Crystal, Space group, System, Method, Remark, Result
m-ZrO2, -, "titanium-silicon pair (Ti_{Zr}–Si_{Zr}), charge +1, spin 1/2, about C1 symmetry, nucleus: Zr with 7 O at 2.02 to 2.46 Å, 2.12 Å from the atom with the most spin", DD-PBE0 on HSE06 geometries, "a lower, rearranged state exists", ⁹¹Zr quadrupole coupling constant C_Q 37.7 MHz; spin-up minus spin-down electron count in the atom's Voronoi cell -0.014 electrons
HfZrO4, Pc, "Al on Zr's site next to W on Hf's site, polar orthorhombic phase, Hf and Zr in alternate (001) planes, charge 0, spin 1/2, about C1 symmetry, nucleus: Zr with 7 O at 2.03 to 2.31 Å, 3.45 Å from the atom with the most spin", PBEsol on HSE06 geometries, not checked against measurements, ⁹¹Zr quadrupole coupling constant C_Q 19.9 MHz